First-principles data

We ran BEEF-vdW on BaAg4La (F-43m) and found that its density of states within about 0.2 eV of the Fermi level is 1.022 states/eV per atom. When cubic Sr2ZnSeO6 (#225) is calculated with r²SCAN (remark: doubtful), the hole mass (harmonic mean over directions) is 1.138 m_e. We ran r²SCAN on trigonal MgZn2P2 (#164) and found that its hole mass (harmonic mean over directions) is 0.316 m_e. We ran TM on hexagonal YZn5 (#191) and found that its density of states within about 0.2 eV of the Fermi level is 0.310 states/eV per atom.